{"compound": "reaction Mo((CH3)3CN)2(N(CH3)2)2* + H* → Mo((CH3)3CN)2(N(CH3)2)* + HN(CH3)2* on Mo(110) precovered with 4.6 H per nm²", "system": "surface cell area 1.75 nm²", "method": "optB88-vdW//rev-vdW-DF2", "remark": "the same calculation in rev-vdW-DF2 missed its lab check on clean surfaces' barriers; the barrier may be too low, as DFT didn't follow the whole path; DFT didn't follow the whole path", "activation barrier from reactants adsorbed at infinite separation [eV]": 1.55}
{"compound": "reaction CH₃NC(CH₃)NCH₂* + O* → CH₃NC(CH₃)NCH* + OH* on the Ru(101̄1) surface", "method": "rev-vdW-DF2", "remark": "this method missed its lab check", "activation barrier from reactants adsorbed at infinite separation [eV]": 1.32}